Simulation summary

- polar orthorhombic (Pca21) HfO2 with uncompensated vacancies on 1.56% of the O sites, (001) film at +2% biaxial strain, Hf32O63 cell, uniform polarization reversal with the polar and spacer layers swapping roles: HSE06 on r2SCAN+rVV10 geometries calculated band gap (at the transition state) 2.57 eV